Computed values

When the MgZnO2 (110) surface (P4/mmm) (4.2 Å film) is calculated with PBE+D3, the theoretical band gap is 1.3 eV. Experiment gives Mg0.5Zn0.5O (alloy) a band gap of 4.5 eV (film, metastable solid solution).